Q: What does LC-ωPBE-D3(BJ)/SMD//B3LYP-D4 give for Si–F bond scission by OH⁻(aq) in the SiH2(SiH3)–F cluster representing a halogen-etched Si surface (plus 3 explicit H2O, etchant conc. 1 M, proceeding associatively) (remark: this method missed its lab check; the change with temperature is unreliable; rough, as its top isn't a saddle)?
A: The base-10 logarithm of the per-bond Eyring rate in s⁻¹ at 80 °C and an etchant concentration of 1 mol L⁻¹ is 6.2.

Q: What does HSE06 on r2SCAN geometries give for a Zn atom (neighbours O at 1.91, 1.98 and 2.05 Å; nearest metal In at 3.00 Å; 2.16 Å from the defect) at an O vacancy holding one H (charge 0; as H on metal; the missing O was bonded to 1 In and 2 Zn; nearest metals In at 1.6 Å, Zn at 2.2 Å, Zn at 2.4 Å, Zn at 3.1 Å and Ga at 3.4 Å) in a-InGaZnO (In:Ga:Zn = 1:1:2) (remark: not checked against measurements; a learned potential made the glass; it may ionize in a larger cell; the isotropic part lacks core polarization; this form is never the stable one in HSE06)?
A: The isotropic HFCC of ⁶⁷Zn is 93.0 MHz, the zinc-67 principal hyperfine parameter A of smallest magnitude is 87.0 MHz, the intermediate-magnitude principal value of the ⁶⁷Zn hyperfine tensor is 90.0 MHz and the principal value of A(⁶⁷Zn) with the largest magnitude is 103 MHz.

Q: What does transition-state theory on HSE06-D3(BJ)//r2SCAN+rVV10 give for isopropoxodimethylaluminium adsorbed on methylated a-SiO2 (SiOCH model) with 2.8 Si-CH3 and 1.4 OH per nm² (A = 1.45 nm² per cell) (remark: not checked against measurements; one patch of a glass that a learned potential made; the slab may have a lower form)?
A: The Ea(molecular desorption, 250 °C) in the Arrhenius rate law is 1.36 eV, the log10[k_des,mol (s⁻¹)] at 150 °C is 5.8, the log10[k_des,mol (s⁻¹)] at 250 °C is 8.9, the log10[k_des,mol (s⁻¹)] at 350 °C is 11.0 and the log10[k_des,mol (s⁻¹)] at 450 °C is 12.5.

Q: What does DFT (r2SCAN) give for Au migration by the vacancy mechanism in TaSi2 (P6222) (on Ta's site, paired with a vacancy of Ta)?
A: The q_Bader(Au) at the transition state is -1.35 e, the local magnetic moment on Au in the transition state is 0.0 Bohr magnetons, the V_rel (saddle point) is 11.7 Å^3, the minimum Au-Si distance at the transition state is 2.32 angstrom and the minimum Au-Ta distance at the transition state is 2.93 angstrom.